Computed values

Sn4H8N2S2 in C2/c by r²SCAN+rVV10 -> reciprocal of the direction-averaged inverse hole effective mass 2.446 m₀
Sb2STe2 in Cm by HSE06@PBE -> calculated band gap E_g 0.78 eV
Hf2CrSi2 in C2/m, spins ferromagnetic by LDA (remark: doubtful: it includes the strain energy of another functional's geometry) -> E_form -0.65 eV/atom
Pd2Cu13 in P-1 by r²SCAN -> volume per atom 12.0 Å³ per atom
TaGeW2Si2 in Amm2, at 15 GPa by PBEsol -> volume per atom 14.0 Å³ per atom
TiPt2S6 in R-3 by rev-vdW-DF2 -> reciprocal of the direction-averaged inverse hole effective mass 0.902 m₀
Na2SrSnSe4 in I-42m by WC -> E_form -1.14 eV/atom
rhombohedral BaTiO3 in R3m by PBEsol+U -> calculated lowest direct band-gap energy E_dir 3.100 eV [experiment: BaTiO3 (tetragonal, P4mm): smallest direct gap 3.05 eV (single crystal, 298 K, from k^2 extrapolation, optical absorption edge)]
In2Al5As6Sb in R3m by SCAN+rVV10 (remark: doubtful: it includes the strain energy of another functional's geometry) -> E_form -0.41 eV/atom
WAs in Cmcm by mBEEF (remark: doubtful: it includes the strain energy of another functional's geometry) -> E_form 0.17 eV/atom
Rb2LiAsF6 in Fm-3m, uniaxial ε_[001] = -3.6%, ε_⊥ = 0 by r²SCAN -> average electron effective mass 1.36 m₀
boron nitride in Fmm2, +4.5% [100]/[010] shear strain by TASK -> calculated band gap E_g 4.89 eV [experiment: unstrained BN (hexagonal, P63/mmc): band gap 6.4 eV (approximate)]